Calculated properties

compound; symmetry; functional; modulus of rigidity [GPa]; Young's modulus [GPa]
HfIr3H; P4/mmm; r²SCAN; 185; 459
Si15C12N4; I-43m; r²SCAN; 180; 423
YScTi; P6_3/mmc; r²SCAN; 28; 72
MgIr2P2; P3221; GGA-PBEsol; 22; 62